Simulation summary

When an ordered monolayer of the aminosilane C10H16F9NSi (O-H* + R-SiMe2(NMe2) → O-SiMe2R* + HNMe2, R = 1H,1H,2H,2H-perfluorohexyl) on (101) surface of α-cristobalite SiO2 with a single-silanol density of 4.9 nm⁻² (2-molecule cell, 2.45 molecules/nm²) is calculated with optB88-vdW on rev-vdW-DF2 geometries (remark: this kind of calculation missed its lab check; such changes were mostly too negative), the Φ_coated − Φ_uncoated (step in E_vac at zero band bending) is 0.17 eV.